monoclinic Ta2ScYO8 (#3), +1.6% biaxial strain in (001), no Poisson relaxation by DFT (PBE) (remark: doubtful) -> electron effective mass 2.70 m0
tetragonal NbHf2AlO8 (#82) by DFT (PBEsol) -> formation enthalpy -3.19 eV per atom
MgTiTa2O8 (P2) by DFT (PBE) -> theoretical energy gap 2.82 eV
orthorhombic ordered Al0.75In0.25P (#38), uniaxial strain ∥ [100]: +2.25% by GW (G0W0 from PBEsol) -> theoretical minimum direct band gap 2.155 eV